compound & symmetry & system & method & remark & result \\
\hline
monoclinic ZrO2 of space group P21/c doped with Al (3.12% of cation sites) and Y (3.12% of cation sites), compensated by vacancies on 1.56% of O sites & - & σ = 0, single SQS configuration, Zr30AlYO63 & r2SCAN+rVV10 & - & monoclinic angle β 99.3 deg; volume per cation site 34.96 Å³ \\
amorphous Si3N4 surface with 4.3 NH2 nm⁻² and 4.3 NH nm⁻² & - & reaction NH2* + Hhfac → hfac* + NH3 (Hhfac = hexafluoroacetylacetone (enol)), A = 1.16 nm² per cell & HSE06-D3(BJ)//r2SCAN+rVV10 & not checked against measurements; its edge-sharing tetrahedra may be unusually reactive; one patch of a glass that a learned potential made; the slab has a lower form & ΔE, separated reactants → adsorbed products -0.74 eV; overall energy change of reaction from isolated reactants to isolated products -0.64 eV; byproduct desorption energy, E_des 0.10 eV \\
hydroxylated hexagonal La2O3(0001), with 10.0 OH per nm² & - & O atom (in CH3O3S; bonded to S; accepting an H bond from O) of the adsorbed product of the step OH* + MeSO3H → O3SMe* + H2O, coverage 0.83 per nm² & r2SCAN on r2SCAN+rVV10 geometries & one of several forms of this termination; the surface is metastable, as it has a lower form; the product may have lower forms & net Bader charge of the oxygen atom in the ground state -1.36 e \\
splitting of chemisorbed CH3C(C)CH2 into adsorbed CH3C(C)CH and a hydrogen adatom on Al-terminated Al3Ti(110) & - & - & optB88-vdW//rev-vdW-DF2 & the same calculation in rev-vdW-DF2 missed its lab check & reaction barrier measured from the adsorbed reactant 1.33 eV \\
a-HfO2 (6.7 OH/nm²) & - & reaction O-H* + BCl3 → O-BCl2* + HCl, 1.19 nm² supercell, gas pressure 10 Pa & transition-state theory on HSE06-D3(BJ)//r2SCAN+rVV10 & r2SCAN+rVV10 missed its lab check on sticking probabilities; one patch of a glass that a learned potential made; the products lie above the transition state; the saddle covers only an earlier part of the step; with estimated vibrations & log10 of the reaction probability at 250 °C 0.0 \\
cubic IrLa4Mg & F-43m & geometry optimized at the r²SCAN level & LAK + Boltzmann transport with a constant mean free path & the same calculation in r2SCAN missed its lab check & weak-field ordinary Hall coefficient at 295 K -1.67 ×10⁻¹⁰ m³/C \\
the gas-phase oxidative addition IrCp(CO) + CH4 → IrH(CH3)Cp(CO) & - & - & r2SCAN-D4//ωB97X-D3(BJ) & the same calculation in ωB97M-V missed its lab check on transition metals' reaction enthalpies; strong spin-orbit coupling is left out & enthalpy of reaction at 298 K -154.1 kJ mol⁻¹ \\
monoclinic indium gallium zinc oxide & P2/m & vacancy–H complex (Va_O–H_i), cation-ordered structure, lowest-energy configuration for each charge state & DD-r2SCAN & not checked against measurements & defect relaxation volume in charge state +1 at E_F = E_VBM 0.4 Å³; V_rel (q = +1, E_F = CBM) 4.1 Å³; gradient of formation energy against tensile biaxial strain, (001) plane, charge +1, p-type limit (E_F at VBM) 84 meV/%; dE_f/dε (uniaxial stress ∥ [100], tensile ε > 0, q = +1, E_F = E_VBM) 9 meV/% \\